compound	space group	method	volume [Å³/atom]
InGaMgSe$_4$	R3m	r2SCAN	25.9